Compound	Case	Functional	Remark	Result
gaseous AsF5	name: arsenic pentafluoride	B2GP-PLYP-D3(BJ)//ωB97X-D3(BJ)	not checked against measurements	ionization energy (adiabatic, cation in loosely held pieces) 13.55 eV; VEA 0.57 eV; adiabatic EA 2.63 eV; vertical electron detachment energy of the anion 4.42 eV
gaseous CoCp(CO)(N2)	name: carbonyl(cyclopentadienyl)(dinitrogen)cobalt	r2SCAN-D4//ωB97X-D3(BJ)	not checked against measurements; the double hybrid and the other functionals disagree; a ground state's spin is unsure	adiabatic ionization potential 7.03 eV; VEA 0.33 eV
gaseous Htfac	name: trifluoroacetylacetone (enol)	B2GP-PLYP-D3(BJ)//ωB97X-D3(BJ)	not checked against measurements	adiabatic ionization potential with rearrangement of the cation 9.43 eV; VEA 0.15 eV; vertical electron detachment energy of the anion 1.10 eV
gaseous VMe	name: methylvanadium	ωB97M-V//ωB97X-D3(BJ)	not checked against measurements; a structure keeps a stray imaginary mode	adiabatic ionization potential 6.67 eV